Computed values

CaNiBN [P4/nmm] by a calculation of the electrons' pair interaction (RPA screening on LDA's bands, with Morel-Anderson retardation) → renormalized Coulomb parameter μ* at a phonon frequency of 25 meV 0.08
rock-salt NTi by a calculation of the electrons' pair interaction (RPA screening on LDA's bands, with Morel-Anderson retardation) → renormalized Coulomb parameter μ* at a phonon frequency of 25 meV 0.10
Ti8N7 [Fm-3m] by a calculation of the electrons' pair interaction (RPA screening on LDA's bands, with Morel-Anderson retardation) → renormalized Coulomb parameter μ* at a phonon frequency of 25 meV 0.16
rock-salt InP [Fm3̄m, No. 225] by a calculation of the electrons' pair interaction (RPA screening on LDA's bands, with Morel-Anderson retardation) → renormalized Coulomb parameter μ* at a phonon frequency of 25 meV 0.13
orthorhombic BPt₃Sc [Cmm2, No. 35] by a calculation of the electrons' pair interaction (RPA screening on LDA's bands, with Morel-Anderson retardation) → renormalized Coulomb parameter μ* at a phonon frequency of 25 meV 0.07
rock-salt ScSe by a calculation of the electrons' pair interaction (RPA screening on LDA's bands, with Morel-Anderson retardation) → renormalized Coulomb parameter μ* at a phonon frequency of 25 meV 0.11